Computed values

When intergranular diffusion of Zr along the Σ5 (310)[001] symmetrical tilt boundary in fcc Cu is calculated with RPBE (remark: the same calculation in r2SCAN missed its lab check), the segregation energy relative to the most stable site in bulk Cu (negative = favourable) is -1.40 eV.